| Compound | Symmetry | System | Theory | Remark | Result |
|---|---|---|---|---|---|
| the aqueous oxidation of the Ge-H bond of GeH(GeH3)2-H (a cluster model of germanium) by HO2⁻ | - | 1 further explicit water, etchant at 1 mol/L, one-step oxidation | ωB97M-V/SMD//B3LYP-D4 | this method missed its lab check; probably too high, as this functional overestimates saddles with a long O-O bond; with so few waters the separated reactants lie too high, so the etchant seems too reactive; ωB97M-V's barriers for Ge and SiGe are far above those from measured etch rates | gas-phase electronic part of the Gibbs energy barrier at 25 °C 32.3 kJ/mol; continuum solvation part of the Gibbs energy barrier at 25 °C 57.1 kJ/mol; zero-point part of the Gibbs energy barrier at 25 °C -4.4 kJ/mol; thermal enthalpy part of the Gibbs energy barrier at 25 °C 3.1 kJ/mol; entropic (-TΔS) part of the Gibbs energy barrier at 25 °C 40.7 kJ/mol |
| baddeleyite-type HfO2 | - | O vacancy, 3-fold Hf-coordinated O site, mean distance 2.08 Å, total magnetic moment 0 μB for q = +2 and 1 μB for q = +1 | HISS + one-dimensional multiphonon theory with HSE06 coupling | other routes probably dominate; such values missed their lab check badly, and real capture can be far faster | direct multiphonon capture cross-section at 300 K (electron capture at charge +2) 1.1e-16 cm² |
| H-covered Si(001)-2×1 | - | reaction SnCl2(g) + H* → SnHCl2* (insertion in a surface bond) at a surface Ge atom next to Ge, 2.36 nm² cell | r2SCAN+rVV10 | not checked against measurements | adsorption energy before reaction (negative if bound) -0.67 eV; reaction energy (from the separated reactants to the product) -0.67 eV |
| cyclo[CH(SiCl3)CHCHCHCH] adsorbed on Si-terminated IrSi(011) (axes b < a < c) | - | - | r2SCAN+rVV10//rev-vdW-DF2 | the same calculation in rev-vdW-DF2 missed its lab check | adsorption energy (negative if bound) -2.22 eV; formation energy (against HCl(g), SiH4(g), CH4(g) and H2(g)) 1.86 eV |
| bilayer of MoSSe (Se-Mo-S from the bottom) on MoSSe (S-Mo-Se from the bottom) in AbA AbA stacking | - | anion positions in capital letters, lowest atomic plane first | r2SCAN+rVV10 | not checked against measurements | energy relative to AbA BcB stacking 64.33 meV per unit cell; interlayer spacing between the facing atomic planes 3.877 Å |
| amorphous In-Ga-Zn oxide (In:Ga:Zn = 1:3:2) | - | O atom (bonded to 1 In and 2 Ga; 2.91 Å from the defect) at an O vacancy holding one H (charge -1; as H on metal; the missing O was bonded to 1 Ga and 3 Zn; nearest metals Ga at 1.6 Å, Zn at 1.6 Å, Ga at 2.0 Å, Ga at 3.2 Å and Ga at 3.3 Å) | r²SCAN | such values missed their lab check; a learned potential made the glass; it may ionize in a larger cell; metals trap two of the electrons, and in HSE06 such forms are almost never as stable as charge +1; the sign means little, as η is near 1 | quadrupole coupling C_Q of ¹⁷O 4.49 MHz; field-gradient asymmetry η 0.97 |
| isolated system of one neutral chlorine atom and one neutral gallium atom | - | lowest state found, E(AB) − E(A) − E(B) | scalar-relativistic MP2 | not checked against measurements | interaction energy (1.1 Å apart) 49.94 eV; interaction energy (1.2 Å apart) 31.33 eV; interaction energy (1.3 Å apart) 18.64 eV; interaction energy (1.4 Å apart) 10.08 eV; interaction energy (1.5 Å apart) 4.388 eV; interaction energy (1.6 Å apart) 0.663 eV |
| C | Fd-3m | Li on C's site | DD-RSH-CAM | - | transition level above valence band (-2/-3) 4.50 eV; transition level below conduction band (-2/-3) 1.06 eV |
| antipolar orthorhombic Pbca HfO2 with cation fractions of 12.5% gadolinium and 12.5% tantalum | - | 0 GPa, Hf24Gd4Ta4O64 quasirandom supercell, single configuration | r2SCAN+rVV10 | not checked against measurements | energy relative to the polar Pca21 phase -14.8 meV per formula unit |
| the reaction NH3* + Br* → NH2* + HBr* on Mo(111) | - | - | harmonic transition-state theory on r2SCAN+rVV10//rev-vdW-DF2 | the same calculation in rev-vdW-DF2 missed its lab check on barriers | log10 of the forward rate constant in s⁻¹ (200 °C, per site at unit coverages) -8.9; log10 of the forward rate constant in s⁻¹ (300 °C, per site at unit coverages) -5.1; log10 of the forward rate constant in s⁻¹ (400 °C, per site at unit coverages) -2.5; log10 of the backward rate constant in s⁻¹ (300 °C, per site at unit coverages) 11.5 |
| ceria (CeO2) | Fm-3m | O-site Cl, Δμ_Cl = 0 eV, Δμ_O = 0 eV, relative to the elemental phases | r2SCAN with HSE06 band edges | not checked against measurements | formation energy with Fermi level at valence band top (charge +1) 0.67 eV; formation energy with Fermi level in mid gap 2.48 eV |
| gas-phase reaction Al(NMe2)(OH)2 → Al(NMe2)(OH) + OH | - | - | a collision-limit estimate on CCSD(T)//PBE0-D3(BJ) | not checked against measurements | log10 of an upper bound on the high-pressure rate constant in s⁻¹ (200 °C) -41.2; log10 of an upper bound on the high-pressure rate constant in s⁻¹ (300 °C) -30.9; log10 of an upper bound on the high-pressure rate constant in s⁻¹ (400 °C) -23.6 |
| gas-phase DEA reaction GeBr3I + e⁻ → GeBr2I⁻ + Br | - | - | B2GP-PLYP-D3(BJ)//ωB97X-D3(BJ) | not checked against measurements | thermochemical threshold energy at 0 K -0.74 eV |
| 4H-SiC | - | pair made of a Si-on-C antisite defect and a native C interstitial, 4H polytype, charge 0, on the C site with 4 Si at 1.89 Å, atom: C with 1 C at 1.49 Å and 3 Si at 1.77 to 1.86 Å, part of the defect | PBEsol ΔSCF on r2SCAN geometries | such values missed their lab check; less sure, as charge may have moved towards the hole | core-level C 1s binding-energy shift (relative to the mean over C's sites in the perfect crystal) -0.47 eV |
| low-density amorphous structure of InGaZnO4 at 4.75 grams per cubic centimetre | - | In atom (with a share of the trapped electrons; neighbours O at 2.16, 2.34 and 2.46 Å; nearest metal Zn at 2.99 Å; 2.49 Å from the defect) at interstitial H (charge -1; as a hydroxyl; nearest metals Ga at 2.4 Å, In at 2.5 Å, In at 2.6 Å, In at 2.8 Å and Ga at 3.0 Å) | LAK on r2SCAN geometries | such values missed their lab check, which had only other elements; a learned potential made the glass; it may ionize in a larger cell; metals trap two of the electrons, and in HSE06 such forms are almost never as stable as charge +1 | quadrupole coupling C_Q of ¹¹⁵In -325 MHz; field-gradient asymmetry η 0.34 |
| pristine Ge(001)(2×1) | - | band of the rock of SiH3 bonded to Si (2 modes per cell) at the reacting site after the step Si2H6(g) → Si2H5* + H* (at neighbouring atoms of two dimers in one row (bare Ge and bare Ge)), in-plane cell area of 2.6 nm² | r2SCAN+rVV10 | not checked against measurements; this method's intensities are noisy on Si and Ge, and weak ones by twofold or more; the product may have lower forms | infrared intensity (per cell, field normal to the surface) 6.4 km/mol |
| regular O site near the interface between amorphous InGaZnO4 and amorphous SiO2 on top of it | - | 1.3 Å into the amorphous InGaZnO4 from interface 1, total charge +1, reaction: O-H → H on another O, sought towards the channel's middle | r²SCAN | one path at one site in one model; may include a change elsewhere in the stack; not checked against measurements | forward barrier 0.86 eV; reverse barrier 0.53 eV; reaction energy (final less initial state) 0.33 eV |
| aqueous Si(OH)2F-OSi(OH)3 + H2O2 reaction (Si–O cleaved, etchant O–O bond preserved, SiO2 cluster model) | - | 3 additional explicit H₂O, etchant at 1 mol L⁻¹, associative reaction path | ωB97M-V/SMD//B3LYP-D4 | this method missed its lab check | electronic energy of the product complex relative to the separated reactants -27.7 kJ/mol |
| YAl3N4 | Cm | B on Al's site, an ordered alloy, on the 2a site with 4 N neighbours at a mean 1.92 Å | HSE | a charge may not be stable; the host's gap may be too narrow | transition level above valence band (0/-1) 3.74 eV; transition level below conduction band (0/-1) 0.00 eV |
| Mo2N | I4_1/amd | random substitution of nitrogen by hydrogen, N-site fraction 36%, overall site fraction 12.0/100 | LDA on PBEsol geometries | the perfect host distorts too; even the perfect host changes shape in PBEsol, so it may not keep this structure | density of states at the Fermi level 0.53 states/(eV atom) |
| gas-phase reaction ZnMe(OEt) → ZnMe(OH) + C2H4 | - | - | ωB97M(2)//PBE0-D3(BJ) | not checked against measurements | activation enthalpy at 298 K (one step) 253.3 kJ/mol |
| Re(0001) with 3.8 F per nm² on its terrace | - | etch step *ReF5 + *F → ReF6(g) (the Re is an adatom, and takes F from the terrace), 1.05 nm² cell | r2SCAN+rVV10 | not checked against measurements; the open-shell product is less sure | reaction energy (to the separated products) 3.69 eV |
| dissociation of RhO⁺ into Rh and O⁺ in the gas phase | - | - | ωB97M-V//ωB97X-D3(BJ) | not checked against measurements; a ground state's spin is unsure; an atom's spin-orbit lowering may be too small | dissociation energy at 0 K 9.23 eV |
| monoclinic ZrO2 | - | pair made of O-site F and the O vacancy, charge 0, spin 1/2, on the O site with 4 Zr at a mean 2.21 Å and the O site with 3 Zr at a mean 2.09 Å, about C1 symmetry, nucleus: O with 3 Zr at 2.05 to 2.14 Å, 5.08 Å from the atom with the most spin | HSE | - | principal ¹⁷O hyperfine value (smallest in size) -4.03 MHz; principal ¹⁷O hyperfine value (middle in size) -4.14 MHz; principal ¹⁷O hyperfine value (largest in size) -6.30 MHz; core-polarization part of the isotropic ¹⁷O hyperfine coupling 0.35 MHz |